Computed values

At the r2SCAN level, an O atom (bonded to 1 In, 1 Ga and 1 Zn at 1.87 to 2.10 Å) in amorphous InGaZnO4 (defect-free, quenched sample 2) (remark: such values missed their lab check; a learned potential made the glass) shows a ¹⁷O NMR quadrupolar coupling parameter C_Q of 3.46 MHz and an electric-field-gradient (EFG) asymmetry η of 0.22.